{"compound": "MgCo6SbAs3", "space_group": "P-6m2", "method": "DFT (r2SCAN)", "net spin moment [Bohr magnetons per atom]": 0.00}
{"compound": "BaZn2", "space_group": "C2/c, no. 15", "method": "DFT (r2SCAN)", "mean atomic volume [Å^3/atom]": 25.8}
{"compound": "Ca3Co2O6", "space_group": "C2/c, no. 15", "method": "r2SCAN+U", "mean atomic volume [Å^3/atom]": 11.2}
{"compound": "C7H7ClN2", "space_group": "Cc, no. 9", "method": "r2SCAN+rVV10", "elastic modulus c44 [GPa]": 7.3, "elastic modulus c55 [GPa]": 10.7, "elastic modulus c66 [GPa]": 13.0, "elastic modulus c15 [GPa]": -7.3, "elastic modulus c25 [GPa]": -4.3, "elastic modulus c35 [GPa]": -0.7}
{"compound": "Ba2In2O5", "space_group": "P4/mmm", "method": "DFT (r2SCAN)", "me* [mₑ]": 0.23}
{"compound": "PbO", "space_group": "Cmcm, no. 63", "observed": "PbO (phase not stated): density 9.53 g/cm³", "method": "r2SCAN+rVV10", "remark": "elastically unstable", "calculated density [g/cm^3]": 9.70}
{"compound": "Li4SiSe4", "space_group": "Cmcm, no. 63", "method": "hybrid DFT (HSE06)", "computed direct gap Eg^dir [eV]": 3.17, "computed fundamental gap including spin–orbit effects [eV]": 2.91}
{"compound": "PbSbO2Cl", "space_group": "Cmcm", "method": "DFT (r2SCAN)", "average Bader charge of Pb [e]": 1.41, "average Bader charge of Sb [e]": 1.92, "average Bader charge of O [e]": -1.29, "average Bader charge of Cl [e]": -0.76}